| crystal | symmetry | case | method | E_f [eV] |
|---|---|---|---|---|
| Hf3ZrS6Se2 | P3m1 | neutral S vacancy (site 3 of 6), 48-atom cell, from the pure elements | rVV10 | 4.3 |